| compound | case | theory | remark | total energy relative to the ferroelectric orthorhombic (Pca2_1) film [meV per formula unit] |
|---|---|---|---|---|
| polar o-phase of HfO₂ (Pca2₁) | clamped to the polar phase's (001) plane at +1% biaxial strain, in its own lowest orientation | DFT-PBEsol | not checked against measurements | -4.5 |